Computed values

Calculations on tetragonal BaAl2ZrO6 (P4/mmm) (pressure: 10 GPa) with GGA-PBEsol yield a change in cell volume of -4.395 %.